amorphous-phase InGaZnO4, nearest metal to an H on metal at interstitial H (charge -1) / r²SCAN ΔSCF (remark: not checked against measurements; a learned potential made the glass; without the cell's charged background, about 0.2 eV higher per unit of positive charge; some sites include a lasting rearrangement of the glass; most sites probably have a lower form) / core-level In 3d binding-energy shift (relative to its element's mean in the defect-free film, mean over 16 sites where that is In) -0.06 eV / core-level In 3d binding-energy shift (relative to its element's mean in the defect-free film, lowest of 16 sites where that is In) -0.51 eV / core-level In 3d binding-energy shift (relative to its element's mean in the defect-free film, highest of 16 sites where that is In) 0.24 eV / core-level In 3d binding-energy shift (relative to its element's mean in the defect-free film, mean over the 8 sites where it's bonded to 4 O and 1 H) 0.03 eV / core-level In 3d binding-energy shift (relative to its element's mean in the defect-free film, mean over the 8 sites where it's bonded to 5 O and 1 H) -0.14 eV / core-level Zn 2p binding-energy shift (relative to its element's mean in the defect-free film, mean over 30 sites where that is Zn) -0.04 eV